When CH3OH(ads) → CH3(ads) + OH(ads) on EtCp-precovered Ru(10-15) (1.8 (EtCp) per nm²) (lateral cell area: 1.69 nm²) is calculated with RPBE//rev-vdW-DF2 (remark: not checked against measurements), the reaction energy for separately adsorbed reactants and products is -1.18 eV.
When the reaction CoCp(CO)2* → CoCp(CO)* + CO* on Co/Si-terminated CoSi(100) precovered with 2.6 N(CH3)2 per nm² (lateral cell area: 1.56 nm²) is calculated with harmonic transition-state theory on rev-vdW-DF2 (remark: this method missed its lab check on clean surfaces' barriers; no saddle, as the path falls straight to the products; may be too fast, as any rise to the separated fragments isn't counted), the log10 of the probability of reaction per impinging gas molecule at 300 °C, provided the layer does not block it is 0.0.
We ran r2SCAN on the F_i–S_C pair in 4H-SiC (P6_3mc) (4H, q = +1, C site (4 × Si at 1.88–1.90 Å)) (remark: such values missed their lab check) and found that its average initial-state C 1s core-level shift (CLS, binding-energy scale) from pristine bulk for 2 atoms in the shell 2.6 Å from the defect center, lower in value of the shell's 2 environments is 0.10 eV, its C 1s BE(defective) − BE(pristine), initial state only, 2-atom mean for the higher-valued of 2 kinds of site at 2.6 Å from the defect centre is 0.41 eV, its initial-state C 1s core-level binding-energy shift relative to the perfect crystal (single atom 3.5 Å from the defect center, lower value of the 2 inequivalent sites at that distance) is -0.06 eV, its C 1s BE(defective) − BE(pristine), initial state only, 2-atom mean for the higher-valued of 2 kinds of site at 3.5 Å from the defect centre is 0.64 eV, its C 1s binding-energy shift from the defect-free crystal in the initial-state approximation (average of 2 atoms 3.9 Å from the defect center) is 0.62 eV and its C 1s EB(defective) − EB(pristine) in the initial-state picture for an atom 4.1 Å from the defect centre is 0.58 eV.
When N on O's site near the interface of Al2O3 on GaN(0001) (1.8 Å into the amorphous Al2O3 from interface 2, the N face, (000-1), of GaN against Al2O3, at a site bonded to 3 Al) is calculated with HISS (remark: one site in one model; shallow levels aren't counted; includes a wider rearrangement of the stack; the defect moves or rebonds away from this site), the stable defect charge at EF − EV = 0, with EV that of GaN is 2 e and the favored charge state under n-type-limit conditions, EF = EC of GaN is -1 e.
When Mo interfacial diffusion along the coincidence boundary between Ir(111) and 3C-SiC(111) terminated by Si (commensurate 4:3 interface supercell, rotated 30°, SiC strained 1.9%/1.9%) is calculated with r2SCAN (remark: this method missed its lab check; an idealized interface), the Q ∥ [-101] (incl. any defect formation) is 4.18 eV, the Q ∥ [1-21] (incl. any defect formation) is 4.18 eV, the activation energy difference relative to bulk diffusion, along the easiest direction is -0.45 eV and the activation enthalpy of s·δ·Dgb relative to volume diffusion, lowest-energy direction is -0.49 eV.
When Cd on Ga's site at the threading mixed (a+c) dislocation in GaN (P63mc) (Burgers vector 1/3⟨11-23⟩, line along [0001], glide plane (1-100), lowest core structure found, one defect per 10.4 Å of line) is calculated with dielectric-dependent r2SCAN hybrid on r2SCAN geometries (remark: the same calculation in r2SCAN missed its lab check in Si; may not be converged with the cell's size), the binding energy to the dislocation in charge state -1 (positive = attractive) is 1.94 eV.
We ran r2SCAN on an H atom (neighbours Zn at 1.62 Å (which has 3 O), Zn at 1.73 Å (3 O); nearest O at 2.55 and 2.76 Å) at an O vacancy holding one H (charge 0; as H on metal; the missing O was bonded to 4 Zn; nearest metals Zn at 1.8 Å, Zn at 1.9 Å, Zn at 2.1 Å, Zn at 2.4 Å and Zn at 3.6 Å) in a-Ga-Zn-O (cation ratio Ga:Zn = 1:5) (remark: not checked against measurements; a learned potential made the glass; this form is never the stable one in HSE06) and found that its ¹H a_iso is 3.5 MHz, its smallest-magnitude principal value of the ¹H hyperfine tensor is 2.3 MHz, its principal value of A(¹H) with the second-largest magnitude is 3.0 MHz and its largest-magnitude eigenvalue of the ¹H hyperfine matrix is 5.3 MHz.
When antipolar orthorhombic (Pbca) HfO2 with uncompensated vacancies on 3.12% of the O sites (clamped to the polar phase's (001) plane at +2% biaxial strain, in its own lowest orientation, Hf32O62 cell) is calculated with HSE06 on r2SCAN+rVV10 geometries (remark: not checked against measurements), the computed Eg (counting any defect levels) is 2.15 eV.
When an O atom (bonded to 1 In and 3 Zn; 3.38 Å from the defect) at an O vacancy with one H 4.2 Å away (charge -1; as H on metal; the missing O was bonded to 1 In and 2 Ga; the metals nearest to the vacant site are Zn at 1.7 Å, In at 1.8 Å, In at 2.3 Å, In at 2.4 Å and Ga at 3.5 Å) in amorphous In-Ga-Zn oxide (In:Ga:Zn = 4:1:1) is calculated with r2SCAN (remark: such values missed their lab check; a learned potential made the glass; metals trap two of the electrons, and in HSE06 such forms are almost never as stable as charge +1), the oxygen-17 quadrupolar coupling C_Q is 1.21 MHz and the η (EFG) is 0.86.
When Li substituting for Cd at the I2 intrinsic stacking fault on (0001) in CdSe (P6_3mc) (net charge -1 e) is calculated with r2SCAN (VASP) (remark: not checked against measurements; uncertain by about 0.01 eV from the potential step across the fault), the dopant segregation energy at the site closest to the fault plane, taken from the side of the polar fault with the lower dopant energy, negative values meaning segregation is favored is 0.021 eV and the dopant segregation energy at the most favorable site near the fault, taken from the side of the polar fault with the lower dopant energy, negative values meaning segregation is favored is 0.003 eV.
We ran binary-encounter-Bethe (BEB) theory on G0W0 levels//ωB97X-D3(BJ) on gaseous CHFBr2 (name: dibromofluoromethane) (remark: not checked against measurements) and found that its electron impact energy at maximum σ_ion is 72 eV.
We ran r2SCAN+rVV10 on the band of the symmetric Cu-C stretch of C bonded to three Cu and O (mixed with the motion of the slab's own bonds; skeletal bend at Cu bonded to C and 9 Cu; one mode per cell) at the reacting site after the step Mo(CO)6 → Mo(CO)5* + CO* on bare Cu(111) (0.9 nm² cell) (remark: the product may have lower forms) and found that its mean internuclear distance r of the bonds taking part in the stretch is 2.016 Å, its Cartesian IFC between the bonded atoms in the bond direction is 1.6 eV/Å² and its fraction of the band's vibrational character from the assigned motion is 31 %.
We ran r2SCAN on an O atom (bonded to 2 In and 1 Ga; 3.35 Å from the defect) at an O vacancy (charge 0; the missing O was bonded to 3 In and 1 Ga; nearest metals In at 1.7 Å, In at 2.0 Å, Ga at 2.4 Å, In at 2.7 Å and In at 3.6 Å) in a-In-Ga-O (cation ratio In:Ga = 3:1) (remark: such values missed their lab check; a learned potential made the glass) and found that its oxygen-17 quadrupolar coupling C_Q is 4.62 MHz and its η (EFG) is 0.49.
We ran DD-PBE0 on r2SCAN geometries on iridium interstitial in amorphous La2O3 (εF = Eg/2, referenced to the VBM) (remark: not checked against measurements; a learned potential made the glass) and found that its equilibrium charge state is 2 e.
We ran HSE06 on r2SCAN+rVV10 geometries on antipolar o-Hf0.5Zr0.5O2 (Pbca) with 3.12% of cation sites occupied by Mg and 6.25% by Ta (zero pressure, one Zr15Hf14Ta2MgO64 SQS) (remark: not checked against measurements) and found that its relative energy with respect to the ferroelectric Pca2_1 phase is -9.7 meV per formula unit.
When an O atom (neighbours Ga at 1.82 Å (which has 4 O), Zn at 1.92 Å (4 O), In at 2.06 Å (5 O)) in amorphous indium gallium zinc oxide with an atomic ratio of In:Ga:Zn = 2:1:1 (pristine structure from quench run 7, 1 eV line broadening, absolute energy scale set by the measured peak of ZnO) is calculated with r2SCAN with half a core hole (remark: not checked against measurements; a learned potential made the glass), the O K-edge absorption cross section at the 1st of 4 peaks is 1.04 Mb, the O K-edge XANES peak height (absolute cross section, 2nd of 4 peaks) is 1.40 Mb, the oxygen K-edge X-ray absorption cross section at peak 3 of 4 is 0.75 Mb and the O K-edge absorption cross section at the 4th of 4 peaks is 0.44 Mb.